DFT results

Within HSE06, CoRhTeO6 [P-31c] is found to have a largest sphere-integrated Co moment magnitude of 2.67 μ_B and a largest sphere-integrated Rh moment magnitude of 0.57 μ_B.

Within r²SCAN, La2Ni4PtAs3 [P-4m2] is found to have a hyperbolic bandwidth of 0.00 eV and an interband ε_2 averaged over 800–2500 nm of 27.

C8H6Mn2O6S3 [P21/m] was studied in r2SCAN+rVV10, where its V/N equals 13.8 Å3/atom.

Within r²SCAN, Mg4Pd2InAl [P-6m2] is found to have a g(E_F) of 0.32 per eV per atom.

Within r²SCAN, LaIrAuGa2 [P4/nmm] is found to have an E_f of -0.77 eV atom⁻¹.

TbZn3 [Pnma] was studied in r²SCAN, where its average QTAIM atomic volume of Tb equals 17.8 Å³ and its average QTAIM atomic volume of Zn equals 18.1 Å³.

VSBr [P2_1/m] was studied in r2SCAN+rVV10, where its E_f equals -1.21 eV atom⁻¹.

Within r²SCAN, Sc5Co2Zn [I4/mcm] is found to have a Curie–Weiss temperature of 25 K.

Within r²SCAN, Ti6MnCu [I4/mmm] (remark: metallic, and in good metals electrons carry most of the heat) is found to have a B/G ratio of 2.00, a longitudinal acoustic velocity of 5.96 km/s, a transverse sound velocity of 3.26 km/s, an average sound velocity of 3.64 km/s, a T_D of 435 K and a minimum lattice thermal conductivity of 1.1 W/m·K.

Y2HfN3 [P-3m1] was studied in r²SCAN, where its volume-specific absorption cross-section σ_abs/V of a small sphere in H₂O (400–700 nm) equals 15 μm²/μm³ and its volume-specific absorption cross-section σ_abs/V of a small sphere in H₂O (700–1350 nm) equals 30 μm²/μm³.

Within r2SCAN+rVV10, C12H21NO [P-1] is found to have a n(N 2p) per atom summed over filled states of 3.6 and a mean energy of the filled nitrogen 2p states measured from the valence band edge of -2.99 eV.

C14H12Co3N2O12 [P-1] was studied in r2SCAN+rVV10, where its hole effective mass along a direction 6° from [1−10] equals 29 m0.

BiMn2O5 [Pbam] was studied in r2SCAN+U, where its net magnetic moment μ equals 0.00 μB/atom.

Within r²SCAN, Pd5Au2Ga [I4/mmm] is found to have an average QTAIM atomic volume of Pd of 15.3 Å³, an average QTAIM atomic volume of Au of 17.4 Å³ and an average QTAIM atomic volume of Ga of 11.7 Å³.

Ca2Pd3InGe4 [P-4m2] was studied in r²SCAN, where its Fermi-level DOS projected onto Ca 3d orbitals (per eV per Ca atom) equals 0.29, its Fermi-level DOS projected onto Pd 4d orbitals (per eV per Pd atom) equals 0.30, its Fermi-level DOS projected onto In 5s orbitals (per eV per In atom) equals 0.027, its Fermi-level DOS projected onto In 5p orbitals (per eV per In atom) equals 0.17, its Fermi-level DOS projected onto Ge 4s orbitals (per eV per Ge atom) equals 0.077 and its Fermi-level DOS projected onto Ge 4p orbitals (per eV per Ge atom) equals 0.51.

Within r²SCAN, Y6Mg5In [Cmmm] is found to have a volume-specific absorption cross-section σ_abs/V of a small sphere in H₂O (400–700 nm) of 18 μm²/μm³ and a volume-specific absorption cross-section σ_abs/V of a small sphere in H₂O (700–1350 nm) of 5.9 μm²/μm³.

Within r²SCAN, Ti6Ge5 [Ibam] is found to have a volume-specific absorption cross-section σ_abs/V of a small sphere in H₂O (400–700 nm) of 14 μm²/μm³ and a volume-specific absorption cross-section σ_abs/V of a small sphere in H₂O (700–1350 nm) of 4.5 μm²/μm³.

Li2PdNpO6 [R3] was studied in r²SCAN, where its site-resolved magnetic moment (Np) equals 1.02 μ_B.

MnSnO4 [Cmmm] was studied in r2SCAN+U, where its formation energy relative to the convex hull equals 57 meV atom⁻¹, its crystallographic density D_x equals 6.15 g/cm3 and its formation enthalpy with spin-orbit coupling equals -1.848 eV atom⁻¹.

Within r²SCAN, VWCrMn [F-43m] is found to have a site-resolved magnetic moment (V) of -1.10 μ_B, a site-resolved magnetic moment (W) of -0.38 μ_B, a site-resolved magnetic moment (Cr) of 0.92 μ_B and a site-resolved magnetic moment (Mn) of 1.16 μ_B.

Within r²SCAN, La3Ni2Si2N3 [I4/mmm] is found to have a plasma energy of 3.59 eV, a v_F,rms of 4.68 ×10⁵ m/s, a ρλ of 18.3 ×10⁻¹⁶ Ω m², a minimum plasma energy ħω_p of 1.69 eV, a maximum plasma energy ħω_p of 4.23 eV and a resistivity × MFP along the best axis of 13.2 ×10⁻¹⁶ Ω m².

Within r²SCAN, Cu3(PF6)F6 [Im-3m] is found to have a logarithmic derivative of the magnetic moment with respect to volume of 0.14 and a bulk modulus of 87.6 GPa.

Ni2S3 [R-3] was studied in r²SCAN, where its J_s equals 0.007 T and its Fermi-level spin polarization equals 51 %.

Within r²SCAN, YPdSi2 [Cmcm] is found to have a reflectivity at 450 nm of 46 %, a reflectivity at 550 nm of 51 %, a reflectivity at 633 nm of 52 % and a reflectivity at 650 nm of 52 %.

Within r²SCAN, BaMg2Ir [Cmcm] is found to have a V_zz(Ba) of 9.81 ×10²¹ V/m², an EFG asymmetry (Ba) of 0.80, a magnitude of e²qQ/h at the Ba site of 56.0 MHz, a highest NQR transition frequency for Ba of 30.8 MHz, a V_zz(Mg) of 2.06 ×10²¹ V/m² and an EFG asymmetry (Mg) of 0.27.

SrAg4Si2 [Cmmm] was studied in r²SCAN (remark: metallic, and in good metals electrons carry most of the heat), where its B/G ratio equals 2.29, its longitudinal acoustic velocity equals 4.29 km/s, its transverse sound velocity equals 2.25 km/s, its average sound velocity equals 2.52 km/s, its T_D equals 279 K and its minimum lattice thermal conductivity equals 0.68 W/m·K.

Within r2SCAN shifted to the HSE06 gap, SrTiH5 [Pnma] is found to have a refractive index n along [100] at λ = 589 nm of 4.91, a RI at 589 nm (along b) of 2.50 and a c-axis refractive index at 589 nm of 2.41.

Mn2Fe2Ni2GaAl [P-4m2] was studied in r²SCAN, where its V_zz(Ga) equals 0.76 ×10²¹ V/m², its EFG asymmetry (Ga) equals 0.58, its magnitude of e²qQ/h at the Ga site equals 3.15 MHz, its highest NQR transition frequency for Ga equals 1.66 MHz, its V_zz(Al) equals 0.11 ×10²¹ V/m² and its EFG asymmetry (Al) equals 0.69.

Within r²SCAN, LaMn2Si2B [P4/mmm] is found to have a n(La 5d) per atom summed over filled states of 2.4, an E_F-referenced center of mass of the occupied La 5d partial DOS of -3.14 eV, a n(La 4f) per atom summed over filled states of 0.2, an E_F-referenced center of mass of the occupied La 4f partial DOS of -2.12 eV, a n(Mn 3d) per atom summed over filled states of 5.7 and an E_F-referenced center of mass of the occupied Mn 3d partial DOS of -2.86 eV.

Within r²SCAN, LiO2 (lithium superoxide) [P2_1/c] is found to have a g(E_F) of 0.083 per eV per atom.

Hf2PdCu3Al2 [P3m1] was studied in r²SCAN, where its interband ε_2 averaged over 800–2500 nm equals 29.

chopinite magnesium phosphate was studied in r2SCAN + SOC, where its energy separation of the spin-split valence bands equals 0.00 meV, its spin-splitting coefficient α_VB equals 0.00 eV Å, its conduction-band spin splitting equals 0.00 meV and its spin-splitting coefficient α for conduction electrons equals 0.00 eV Å.